Within r2SCAN, static, by perturbation theory, hexagonal SrErAl3SiO3N4 (No. 186) is found to have a directional maximum of static d_SHG for like polarizations of 2.63 pm/V and a static powder SHG coefficient of 2.40 pm/V.
rhombohedral LiPbZrVO6 (No. 146) was studied in r2SCAN, static, by perturbation theory, where its directional maximum of static d_SHG for like polarizations equals 28.24 pm/V and its static powder SHG coefficient equals 12.94 pm/V.